## single W-for-Ta substitution 0.8 Å under the terminating Si plane of TaSi2(10-12)
RPBE on rescaled rev-vdW-DF2 geometries results
remark: the same calculation in rev-vdW-DF2 missed its lab check on pure metals
substitution energy (W taken from solid W, Ta returned to solid Ta): 0.39 eV
segregation energy (from the like site 4.2 Å deep, negative if this site is favored): -0.19 eV

## Ir(EtCp)(chd) adsorbed on Ir(211) precovered with 1.6 (EtCp) per nm², 1.82 nm² cell, chd: 1,3-cyclohexadiene
r²SCAN+rVV10//rev-vdW-DF2 results
remark: the same calculation in rev-vdW-DF2 missed its lab check on clean surfaces; it binds differently on the clean surface
change in adsorption energy from the clean surface (positive if weaker): 2.06 eV

## Al3Hf [I4/mmm], random vacancies on the Al sublattice, D0₂₂ structure, 6.2 defects per 100 lattice sites, i.e. 8% of the Al sublattice
LDA on PBEsol geometries results
density of states at the Fermi level: 0.47 states/(eV atom)

## calcium-doped ZrO2 in the polar Pca2_1 phase, Ca on 3.12% of cation sites with compensating V_O on 1.56% of O sites, (001) layer strained biaxially by +2%, random alloy modelled by a single Zr31CaO63 SQS, no domain walls, long axis as 1 and polarization direction as 3, fluorite taken as the nonpolar reference
PBEsol results
remark: not checked against measurements
piezoelectric constant e33: -2.00 C/m²
piezoelectric constant e31: -2.61 C/m²
piezoelectric constant e32: -2.06 C/m²
piezoelectric constant e15: -0.52 C/m²
piezoelectric constant e24: 0.56 C/m²

## the gas-phase dissociative ionization e⁻ + BMeCl2 → BMeCl + Cl⁺ + 2 e⁻
B2GP-PLYP-D3(BJ)//ωB97X-D3(BJ) results
remark: not checked against measurements
thermochemical threshold energy at 0 K: 18.02 eV

## AlMe2(OiPr) adsorbed on β-Si3N4(0001) with 6.0 F and 6.0 NH per nm², coverage 0.67 × 10¹⁴ cm⁻², molecular state
r²SCAN+rVV10 in VASP results
remark: not checked against measurements; counts from the monomer, though the vapour can be largely dimers; at best metastable, as a reacted form is lower in r2SCAN+rVV10
adsorption energy (negative if bound): -0.99 eV

## isolated system of one neutral magnesium atom and one neutral silicon atom, lowest-energy electronic solution found, classical scattering integral over the repulsive part of the pair potential, energy as E_CM
scalar-relativistic CCSD(T) results
remark: not checked against measurements
momentum-transfer cross section (at 100 eV): 2.55 Å²
momentum-transfer cross section (at 300 eV): 1.38 Å²
momentum-transfer cross section (at 1000 eV): 0.604 Å²
momentum-transfer cross section (at 3000 eV): 0.238 Å²

## bare AlN(10-10), reaction In (adatom) + Al (top layer) → In (top layer) + Al (adatom) (an adatom's exchange into the top layer), 1.23 nm² surface cell
ωB97M-V//r²SCAN+rVV10 results
remark: not checked against measurements
reaction energy: 2.23 eV